Calculated properties

At the r2SCAN level, Ni2ZnGa4 (R-3m) shows a mean Bader charge on nickel atoms of -0.63 e, a mean Bader charge on zinc atoms of 0.15 e and a mean Bader charge on gallium atoms of 0.27 e.

At the r2SCAN level, Ag3Au4In2 (C2/m) shows a mean Bader charge on silver atoms of 0.09 e, a mean Bader charge on gold atoms of -0.45 e and a mean Bader charge on indium atoms of 0.77 e.

According to r2SCAN, Hf2RhPt (Cmcm) has a mean Bader charge on hafnium atoms of 1.78 e, a mean Bader charge on rhodium atoms of -1.40 e and a mean Bader charge on platinum atoms of -2.17 e.

According to r2SCAN, BaAsO3 (P1) has a mean Bader charge on barium atoms of 1.66 e, a mean Bader charge on arsenic atoms of 2.22 e and a mean Bader charge on oxygen atoms of -1.29 e.

At the r2SCAN+rVV10 level, Cs3Ce2AcSe6 (C2/m) shows a mean Bader charge on cesium atoms of 0.78 e, a mean Bader charge on cerium atoms of 1.83 e, a mean Bader charge on actinium atoms of 2.00 e and a mean Bader charge on selenium atoms of -1.33 e.

At the r2SCAN level, Ti4Zn2In3 (C2/m) shows a mean Bader charge on titanium atoms of 0.89 e, a mean Bader charge on zinc atoms of -0.73 e and a mean Bader charge on indium atoms of -0.70 e.

According to r2SCAN, CrFeRh2 (I-4m2) has a mean Bader charge on chromium atoms of 0.87 e, a mean Bader charge on iron atoms of 0.44 e and a mean Bader charge on rhodium atoms of -0.65 e.

At the r2SCAN+rVV10 level, SrCd2Br6·8H2O (P2_12_12) shows a mean Bader charge on strontium atoms of 1.72 e, a mean Bader charge on cadmium atoms of 1.09 e, a mean Bader charge on oxygen atoms of -1.26 e, a mean Bader charge on hydrogen atoms of 0.62 e and a mean Bader charge on bromine atoms of -0.62 e.

At the r2SCAN+rVV10 level, Ra3TiS5 (I4/mcm) shows a mean Bader charge on radium atoms of 1.53 e, a mean Bader charge on titanium atoms of 1.77 e and a mean Bader charge on sulfur atoms of -1.27 e.

According to r2SCAN, Li2Pt2Zn3Al (P-4m2) has a mean Bader charge on lithium atoms of 0.85 e, a mean Bader charge on platinum atoms of -2.09 e, a mean Bader charge on zinc atoms of 0.24 e and a mean Bader charge on aluminum atoms of 1.77 e.

At the r2SCAN+rVV10 level, Na2AgPaCl8 (P2/m) shows a mean Bader charge on sodium atoms of 0.89 e, a mean Bader charge on silver atoms of 0.60 e, a mean Bader charge on protactinium atoms of 2.67 e and a mean Bader charge on chlorine atoms of -0.63 e.

According to r2SCAN+U, Ba2BiMnO6 (Fm-3m) has a mean Bader charge on barium atoms of 1.59 e, a mean Bader charge on bismuth atoms of 2.38 e, a mean Bader charge on manganese atoms of 1.92 e and a mean Bader charge on oxygen atoms of -1.25 e.

According to r2SCAN, Am5CmN6 (C2/m) has a mean Bader charge on americium atoms of 1.64 e, a mean net Bader charge per curium atom of 1.72 e and a mean Bader charge on nitrogen atoms of -1.65 e.

According to r2SCAN, LiBa2Cu3Sb4 (P-4m2) has a mean Bader charge on lithium atoms of 0.85 e, a mean Bader charge on barium atoms of 1.28 e, a mean Bader charge on copper atoms of -0.11 e and a mean Bader charge on antimony atoms of -0.77 e.

At the r2SCAN level, BaPt5Ge2 (Immm) shows a mean Bader charge on barium atoms of 1.31 e, a mean Bader charge on platinum atoms of -0.50 e and a mean Bader charge on germanium atoms of 0.60 e.

According to r2SCAN, LaCu2Sn (Pmmn) has a mean Bader charge on lanthanum atoms of 1.43 e, a mean Bader charge on copper atoms of -0.48 e and a mean Bader charge on tin atoms of -0.46 e.

According to r2SCAN, ScIr6Ga5 (Cmmm) has a mean Bader charge on scandium atoms of 1.60 e, a mean Bader charge on iridium atoms of -0.96 e and a mean Bader charge on gallium atoms of 0.84 e.

At the r2SCAN level, Ru5PtGa6 (Immm) shows a mean Bader charge on ruthenium atoms of -0.56 e, a mean Bader charge on platinum atoms of -0.95 e and a mean Bader charge on gallium atoms of 0.63 e.

At the r2SCAN level, manganese monogermanide (C2/m) shows a mean Bader charge on manganese atoms of 0.63 e and a mean Bader charge on germanium atoms of -0.63 e.

At the r2SCAN level, DyS (Fm-3m) shows a mean Bader charge on dysprosium atoms of 1.65 e and a mean Bader charge on sulfur atoms of -1.65 e.

At the r2SCAN level, ScZrAs2 (R-3m) shows a mean Bader charge on scandium atoms of 1.64 e, a mean Bader charge on zirconium atoms of 1.73 e and a mean Bader charge on arsenic atoms of -1.68 e.

At the r2SCAN+rVV10 level, LiPb2Br6 (Pnnm) shows a mean Bader charge on lithium atoms of 0.91 e, a mean Bader charge on lead atoms of 1.24 e and a mean Bader charge on bromine atoms of -0.57 e.

At the r2SCAN+U level, Rb2PuSi3O9 (P6_3/m) shows a mean Bader charge on rubidium atoms of 0.89 e, a mean Bader charge on plutonium atoms of 2.63 e, a mean Bader charge on silicon atoms of 3.32 e and a mean Bader charge on oxygen atoms of -1.60 e.

According to r2SCAN, Sr2Zn5Si (Cmcm) has a mean Bader charge on strontium atoms of 1.34 e, a mean Bader charge on zinc atoms of -0.32 e and a mean Bader charge on silicon atoms of -1.09 e.